Simulation summary

formula, space group, system, theory, change in volume [%]
TiTaCN, R3m, at 6 GPa, LDA, -1.788
IrCo3GeSi3, "R3, rhombohedral", under 4.5 GPa pressure, PBEsol, -1.809
Zn2PI, "R3m, rhombohedral", under 1 GPa pressure, PBEsol, -3.141
TaSbO5, "I4mm, tetragonal", under 5 GPa pressure, PBE, -4.076
Sc2InGaO6, P-6m2, at 1.5 GPa, PBEsol, -0.817
Sc2GaAlO6, R3, at 7.5 GPa, PBEsol, -3.729
ZrTe2, P-3m1, at 6 GPa, PBE+D3(BJ), -11.24
GaVS4, Cmmm, at 12 GPa, PBEsol, -10.40
GaAlAsSb, "R3m, rhombohedral", under 2 GPa pressure, PBE, -3.288
Pb2SnSe3, I4/mmm, at 4 GPa, PBEsol, -6.215
Li2TaNbO6, R-3, at 4 GPa, PBE, -2.623
zirconium titanate, "P-4m2, tetragonal", under 10 GPa pressure, PBEsol, -4.770
NbSnS2, "P63/mmc, hexagonal", under 4.5 GPa pressure, r2SCAN, -4.886
Hf4Mo2BN, "P-3m1, trigonal", under 16 GPa pressure, PBE, -7.754
Cu2Ga3Al3, "P-4m2, tetragonal", under 5 GPa pressure, PBEsol, -4.618
Cu2FCl, "P4/mmm, tetragonal", under 8 GPa pressure, PBEsol, -7.596